Computed values

Compound; Theory; Stark shift of the gap [meV]; Gate voltage [V]; Capacitance-equivalent thickness [nm]
CN|Si4|CH3 at −2.5% strain with 19×10¹² electrons per cm²; VASP (PBE, rigid bands); -37; -1.76; 1.79